Calculated properties

Crystal	Space group	System	Functional	Remark	Result
zinc-blende GaSb	F-43m, no. 216	interstitial H atom neighboring a Ga vacancy defect, most stable configuration of each charge state	DFT-HSE06	not checked against measurements	lowest principal value of the elastic dipole (positive if it expands the crystal) (charge -2, Fermi level at the valence band top) -4.9 eV; middle principal value of the elastic dipole (positive if it expands the crystal) (charge -2, Fermi level at the valence band top) -3.7 eV; highest principal value of the elastic dipole (positive if it expands the crystal) (charge -2, Fermi level at the valence band top) -3.7 eV
C	Fd-3m	Al on C's site next to N on C's site, in its lowest form at each charge	DFT-HSE06	-	lowest principal value of the elastic dipole (positive if it expands the crystal) (charge 0) 25.1 eV; middle principal value of the elastic dipole (positive if it expands the crystal) (charge 0) 28.1 eV; highest principal value of the elastic dipole (positive if it expands the crystal) (charge 0) 28.1 eV
MgO	Fm-3m	Sc on Mg's site next to Sc on Mg's site, in its lowest form at each charge	DFT-HSE06	the supercell may bias an open shell's anisotropy; not checked against measurements	lowest principal value of the elastic dipole (positive if it expands the crystal) (charge 0) 7.1 eV; middle principal value of the elastic dipole (positive if it expands the crystal) (charge 0) 11.6 eV; highest principal value of the elastic dipole (positive if it expands the crystal) (charge 0) 15.1 eV
4H-SiC	P63mc, no. 186	B incorporated on the C sublattice neighboring As incorporated on the Si sublattice, most stable configuration of each charge state	DFT-r2SCAN	not checked against measurements	lowest principal value of the elastic dipole (positive if it expands the crystal) (charge 0) 9.1 eV; middle principal value of the elastic dipole (positive if it expands the crystal) (charge 0) 10.0 eV; highest principal value of the elastic dipole (positive if it expands the crystal) (charge 0) 10.1 eV
wurtzite ZnO	-	interstitial Ni atom, at the energy minimum of the migration path	DFT-HSE06	a rival form or path lies close; the supercell may bias an open shell's anisotropy; not checked against measurements	lowest principal value of the elastic dipole (positive if it expands the crystal) (charge +2, Fermi level at the valence band top) 7.0 eV; middle principal value of the elastic dipole (positive if it expands the crystal) (charge +2, Fermi level at the valence band top) 12.5 eV; highest principal value of the elastic dipole (positive if it expands the crystal) (charge +2, Fermi level at the valence band top) 12.5 eV
alpha-Al2O3	R-3c, no. 167	Si incorporated on the Al sublattice neighboring C incorporated on the Al sublattice, most stable configuration of each charge state	DFT-r2SCAN	not checked against measurements	lowest principal value of the elastic dipole (positive if it expands the crystal) (charge 0) -7.9 eV; middle principal value of the elastic dipole (positive if it expands the crystal) (charge 0) -7.9 eV; highest principal value of the elastic dipole (positive if it expands the crystal) (charge 0) 0.7 eV
wurtzite AlN	P63mc	C on N's site next to Sc on Al's site, in its lowest form at each charge	DFT-r2SCAN	the pair may not be bound; not checked against measurements	lowest principal value of the elastic dipole (positive if it expands the crystal) (charge -1, Fermi level at the valence band top) 2.4 eV; middle principal value of the elastic dipole (positive if it expands the crystal) (charge -1, Fermi level at the valence band top) 21.2 eV; highest principal value of the elastic dipole (positive if it expands the crystal) (charge -1, Fermi level at the valence band top) 21.2 eV
ZrSiO4	I41/amd, no. 141	interstitial Sb atom, at the energy minimum of the migration path	DFT-HSE06	not checked against measurements	lowest principal value of the elastic dipole (positive if it expands the crystal) (charge +3, Fermi level at the valence band top) 22.3 eV; middle principal value of the elastic dipole (positive if it expands the crystal) (charge +3, Fermi level at the valence band top) 33.3 eV; highest principal value of the elastic dipole (positive if it expands the crystal) (charge +3, Fermi level at the valence band top) 41.9 eV
bixbyite In2O3	Ia-3, no. 206	In vacancy defect neighboring Sn incorporated on the In sublattice, most stable configuration of each charge state	DFT-HSE06	not checked against measurements	lowest principal value of the elastic dipole (positive if it expands the crystal) (charge -2, Fermi level at the valence band top) 1.3 eV; middle principal value of the elastic dipole (positive if it expands the crystal) (charge -2, Fermi level at the valence band top) 3.3 eV; highest principal value of the elastic dipole (positive if it expands the crystal) (charge -2, Fermi level at the valence band top) 8.1 eV
hafnon (HfSiO4)	-	Si-on-Hf antisite defect neighboring La incorporated on the Hf sublattice, most stable configuration of each charge state	DFT-HSE06	not checked against measurements	lowest principal value of the elastic dipole (positive if it expands the crystal) (charge -1, Fermi level at the valence band top) 0.0 eV; middle principal value of the elastic dipole (positive if it expands the crystal) (charge -1, Fermi level at the valence band top) 13.9 eV; highest principal value of the elastic dipole (positive if it expands the crystal) (charge -1, Fermi level at the valence band top) 24.7 eV
cubic Y2O3	Ia-3, no. 206	interstitial S atom, at the energy minimum of the migration path	DFT-HSE06	not checked against measurements	lowest principal value of the elastic dipole (positive if it expands the crystal) (charge +2, Fermi level at the valence band top) 7.8 eV; middle principal value of the elastic dipole (positive if it expands the crystal) (charge +2, Fermi level at the valence band top) 17.3 eV; highest principal value of the elastic dipole (positive if it expands the crystal) (charge +2, Fermi level at the valence band top) 19.0 eV
baddeleyite-type HfO2	-	interstitial N atom neighboring Ta incorporated on the Hf sublattice, most stable configuration of each charge state	DFT-HSE06	not checked against measurements	lowest principal value of the elastic dipole (positive if it expands the crystal) (charge 0) -3.3 eV; middle principal value of the elastic dipole (positive if it expands the crystal) (charge 0) 3.4 eV; highest principal value of the elastic dipole (positive if it expands the crystal) (charge 0) 8.2 eV
wurtzite GaN	P63mc, no. 186	Os incorporated on the Ga sublattice, most stable configuration of each charge state	DFT-r2SCAN	not checked against measurements	lowest principal value of the elastic dipole (positive if it expands the crystal) (charge +2, Fermi level at the valence band top) 1.2 eV; middle principal value of the elastic dipole (positive if it expands the crystal) (charge +2, Fermi level at the valence band top) 9.3 eV; highest principal value of the elastic dipole (positive if it expands the crystal) (charge +2, Fermi level at the valence band top) 10.1 eV
rutile SnO2	-	Ca incorporated on the Sn sublattice, most stable configuration of each charge state	DFT-r2SCAN	not checked against measurements	lowest principal value of the elastic dipole (positive if it expands the crystal) (charge -2, Fermi level at the valence band top) 11.0 eV; middle principal value of the elastic dipole (positive if it expands the crystal) (charge -2, Fermi level at the valence band top) 17.4 eV; highest principal value of the elastic dipole (positive if it expands the crystal) (charge -2, Fermi level at the valence band top) 19.4 eV
zinc-blende ZnS	F-43m, no. 216	Sc incorporated on the Zn sublattice, most stable configuration of each charge state	DD-r2SCAN	not checked against measurements	lowest principal value of the elastic dipole (positive if it expands the crystal) (charge 0) 5.7 eV; middle principal value of the elastic dipole (positive if it expands the crystal) (charge 0) 5.7 eV; highest principal value of the elastic dipole (positive if it expands the crystal) (charge 0) 7.0 eV
α-quartz SiO2	-	P incorporated on the Si sublattice neighboring C incorporated on the O sublattice, most stable configuration of each charge state	DFT-HSE06	the supercell may bias an open shell's anisotropy; not checked against measurements	lowest principal value of the elastic dipole (positive if it expands the crystal) (charge +1, Fermi level at the valence band top) -2.5 eV; middle principal value of the elastic dipole (positive if it expands the crystal) (charge +1, Fermi level at the valence band top) -1.1 eV; highest principal value of the elastic dipole (positive if it expands the crystal) (charge +1, Fermi level at the valence band top) 3.5 eV
monoclinic ZrO2	P21/c	La on Zr's site next to N on O's site, in its lowest form at each charge	DFT-r2SCAN	the supercell may bias an open shell's anisotropy; not checked against measurements	lowest principal value of the elastic dipole (positive if it expands the crystal) (charge +3, Fermi level at the valence band top) 17.5 eV; middle principal value of the elastic dipole (positive if it expands the crystal) (charge +3, Fermi level at the valence band top) 24.4 eV; highest principal value of the elastic dipole (positive if it expands the crystal) (charge +3, Fermi level at the valence band top) 31.1 eV
zinc-blende GaAs	-	Ru incorporated on the Ga sublattice, most stable configuration of each charge state	DFT-r2SCAN	-	lowest principal value of the elastic dipole (positive if it expands the crystal) (charge 0) -3.7 eV; middle principal value of the elastic dipole (positive if it expands the crystal) (charge 0) -3.2 eV; highest principal value of the elastic dipole (positive if it expands the crystal) (charge 0) 2.9 eV
hafnium zirconium oxide (HfZrO4)	Pc, no. 7	W incorporated on the Hf sublattice neighboring Al incorporated on the Hf sublattice, alloy with ordered site occupancies, energetically preferred defect structure taken separately for each charge	DFT-r2SCAN	the supercell may bias an open shell's anisotropy; not checked against measurements	lowest principal value of the elastic dipole (positive if it expands the crystal) (charge 0) -14.2 eV; middle principal value of the elastic dipole (positive if it expands the crystal) (charge 0) -11.3 eV; highest principal value of the elastic dipole (positive if it expands the crystal) (charge 0) -1.1 eV
diamond cubic Si	Fd-3m	Bi on Si's site next to interstitial Si, in its lowest form at each charge	DFT-HSE06	-	lowest principal value of the elastic dipole (positive if it expands the crystal) (charge -1, Fermi level at the valence band top) 6.2 eV; middle principal value of the elastic dipole (positive if it expands the crystal) (charge -1, Fermi level at the valence band top) 6.8 eV; highest principal value of the elastic dipole (positive if it expands the crystal) (charge -1, Fermi level at the valence band top) 31.2 eV
β-Si3N4	P63/m	Ti on Si's site next to interstitial H, in its lowest form at each charge	DD-r2SCAN	the supercell may bias an open shell's anisotropy; not checked against measurements	lowest principal value of the elastic dipole (positive if it expands the crystal) (charge 0) 9.0 eV; middle principal value of the elastic dipole (positive if it expands the crystal) (charge 0) 21.3 eV; highest principal value of the elastic dipole (positive if it expands the crystal) (charge 0) 22.4 eV
diamond-cubic Ge	Fd-3m	C on Ge's site next to S on Ge's site, in its lowest form at each charge	DFT-r2SCAN	-	lowest principal value of the elastic dipole (positive if it expands the crystal) (charge 0) -13.4 eV; middle principal value of the elastic dipole (positive if it expands the crystal) (charge 0) -13.4 eV; highest principal value of the elastic dipole (positive if it expands the crystal) (charge 0) 4.6 eV
cubic Sc2O3	Ia-3, no. 206	N incorporated on the O sublattice neighboring F incorporated on the O sublattice, most stable configuration of each charge state	DD-r2SCAN	the supercell may bias an open shell's anisotropy; not checked against measurements	lowest principal value of the elastic dipole (positive if it expands the crystal) (charge +1, Fermi level at the valence band top) 2.8 eV; middle principal value of the elastic dipole (positive if it expands the crystal) (charge +1, Fermi level at the valence band top) 3.8 eV; highest principal value of the elastic dipole (positive if it expands the crystal) (charge +1, Fermi level at the valence band top) 6.1 eV